ZnThLa (space group Ima2) by TPSS (remark: doubtful: it includes the strain energy of another functional's geometry) => formation energy per atom -0.1 eV per atom
ZnSc₂S₄ thiospinel by PET-OMAD-S (machine-learned potential) => formation energy per atom -1.6 eV per atom